Calculated properties

formula & system & theory & remark & isotropic HFCC of ⁶⁷Zn [MHz] & ⁶⁷Zn HFC tensor principal value of least magnitude [MHz] & intermediate-magnitude ⁶⁷Zn A-tensor principal component [MHz] & ⁶⁷Zn hyperfine principal value (largest in magnitude) [MHz] \\
\hline
amorphous oxide of Ga and Zn in the atomic ratio 5:1 & Zn atom (neighbours O at 1.89, 1.93 and 1.98 Å; H at 1.74 Å; nearest metal Ga at 2.93 Å; 1.74 Å from the defect) at an O vacancy holding one H (charge 0; as H on metal; the missing O was bonded to 2 Ga and 1 Zn; nearest metals Ga at 1.8 Å, Zn at 2.0 Å, Ga at 2.2 Å, Ga at 2.6 Å and Ga at 2.8 Å) & LAK on r2SCAN geometries & not checked against measurements; a learned potential made the glass; it may ionize in a larger cell; the isotropic part lacks core polarization; this form is never the stable one in HSE06 & 44.1 & 40.4 & 40.7 & 51.2 \\